Simulation summary

[r2SCAN+rVV10] adsorbed CO on amorphous SiO₂ at an OH coverage of 4.1 groups per nm², intact molecule, surface coverage 0.69 nm^-2 (remark: one small patch, and a learned potential made the glass; the surface is metastable, as it has a lower form): closest nonbonded contact between adsorbate C and surface H = 2.10 Å, largest change in d(C–O) from the free to the adsorbed molecule = -0.003 Å
[r2SCAN+rVV10] hexafluorobutadiene adsorbed on Si(111), with one H on each top Si atom, intact molecule, surface coverage 0.87 nm^-2: closest nonbonded contact between adsorbate C and surface H = 2.68 Å